Computed values

With HSE06 hybrid DFT, we obtain for Na2MgSiTe4 (I-42m) (on the lattice of Na2MgSiSe4) a mean nearest-neighbor separation of 2.674 angstrom and an average distance from the Te site to the atoms in its nearest-neighbour shell of 2.488 angstrom.
Calculations on hexagonal Ti3Cu3SiGe2 (P-62m, no. 189) (in the Sc3Cu3SiGe2 lattice) with r2SCAN meta-GGA yield a mean nearest-neighbor separation of 2.567 angstrom and a mean Ti-site bond distance (CN = 15) of 3.028 angstrom.
With HSE06 hybrid DFT, we obtain for zinc-blende SiGe (F-43m) (+3.6% uniaxial strain along [001], other dimensions held) a mean nearest-neighbor separation of 2.433 angstrom, a shortest Ge nearest-neighbour distance of 2.433 angstrom and a maximum distance from Ge to its first-shell neighbors of 2.433 angstrom.
Calculations on cubic TiMnRhGe (F-43m, no. 216) (+1.6% equibiaxial strain in (001), other strain components zero) with HSE06 hybrid DFT yield a mean nearest-neighbor separation of 2.594 angstrom, a shortest Ge nearest-neighbour distance of 2.594 angstrom and a maximum distance from Ge to its first-shell neighbors of 2.594 angstrom.
With r2SCAN meta-GGA, we obtain for trigonal ZrCo2P2 (P-3m1, no. 164) (+3% axial strain along [11-20] at fixed cross-section) a mean nearest-neighbor separation of 2.285 angstrom, a shortest Co nearest-neighbour distance of 2.186 angstrom and a maximum distance from Co to its first-shell neighbors of 2.206 angstrom.
With r2SCAN meta-GGA, we obtain for Pb5S4Se (C2/m) (on the lattice of Ca5S4Se) a mean nearest-neighbor separation of 2.855 angstrom and a mean Pb-site bond distance (CN = 6) of 2.873 angstrom.
With r2SCAN meta-GGA, we obtain for trigonal PdAg2 (P-3m1, no. 164) (in the PdZn2 lattice) a mean nearest-neighbor separation of 2.641 angstrom and a mean Ag-site bond distance (CN = 12) of 2.741 angstrom.
With DFT (PBEsol), we obtain for orthorhombic SrCaPt2Ge6 (Amm2, no. 38) (in the BaSrPt2Ge6 lattice) a mean nearest-neighbor separation of 2.655 angstrom and a mean Ca-site bond distance (CN = 17) of 3.419 angstrom.